compound & symmetry & case & functional & result \\
\hline
NaTaN$_2$ & I$\bar{4}$2d & - & HSE06 hybrid DFT & theoretical smallest direct gap 3.876 eV \\
In$_2$GaPSb$_2$ & I$\bar{4}$m2 & - & HSE06 hybrid DFT & theoretical smallest direct gap 0.346 eV; hole mass (harmonic mean over directions) 0.071 m_e \\
CdGaSbSe (11$\bar{2}$0) surface & R3m & 19.4 Å thick & HISS+SOC & theoretical smallest direct gap 1.473 eV \\
GeSSe & Pmm2 & free-standing 2D crystal, 2L & HISS & theoretical smallest direct gap 1.511 eV \\
LiAuH$_2$ & R$\bar{3}$m & - & sX-LDA & theoretical smallest direct gap 1.650 eV \\
MgTiIrAl (110) surface & F$\bar{4}$3m & 4.4 Å thick & HSE06 hybrid DFT & theoretical smallest direct gap 0.543 eV \\
Rb$_2$CaBr$_4$ (001) surface & C2/m & 8.1 Å thick & r2SCAN meta-GGA & theoretical smallest direct gap 4.704 eV \\
YScO$_4$ & Cm & - & r2SCAN meta-GGA & theoretical smallest direct gap 4.156 eV \\
MoSeTe & P6$_3$mc & free-standing 2D crystal, 2L & HSE06@PBE & theoretical smallest direct gap 1.187 eV \\
Li$_2$TaO$_3$ (010) surface & C2/m & 8.8 Å thick & HSE06 hybrid DFT & theoretical smallest direct gap 2.696 eV \\
KBH$_4$ (potassium tetrahydroborate) & P4$_2$/nmc & (100) surface plane, 9.3 Å thick & DFT (PBEsol) & theoretical smallest direct gap 5.389 eV \\
CsRb$_4$F$_5$ (100) surface & C2/m & 11.6 Å thick & HSE06 hybrid DFT & theoretical smallest direct gap 5.521 eV \\
NaLiZnO$_2$ & C2/m & - & SCAN+rVV10 & theoretical smallest direct gap 2.207 eV \\
HfSn2S6 & P-31m & - & HSE06+D3 & theoretical smallest direct gap 1.829 eV \\
ZrF$_4$ (zirconium fluoride) & P2$_1$/c & - & HSE06 hybrid DFT & theoretical smallest direct gap 7.857 eV \\
K$_3$NbO$_2$S$_2$ & Fmm2 & - & MS-PBEl & theoretical smallest direct gap 3.907 eV \\